- decomposition of adsorbed RhO(CH2CHCHCH2) to adsorbed RhO and adsorbed CH2CHCHCH2 on the Rh(111) surface: rev-vdW-DF2 (remark: close to its periodic image, so may depend on the cell's size) Rh-C separation at the saddle point for the dissociating bond 3.09 Å, TS imaginary mode frequency with a frozen slab (absolute value) 121 cm⁻¹, net atomic Bader charges summed over the adsorbate in the transition state -0.66 e, ΔZPE‡ (forward) -0.04 eV